Computed values

crystal, case, theory, remark, Fermi level above the amorphous In2O3 VBM at which charge states 0 and -1 have equal formation energy [eV]
N_O near the a-HfO2/a-In2O3 interface, "z = 0.6 Å into amorphous In2O3, with z = 0 at interface 1", HISS, one site in one model; a metastable level in HSE06; the glass itself may hold the carrier; the same calculation in HSE06 missed its lab check, 2.79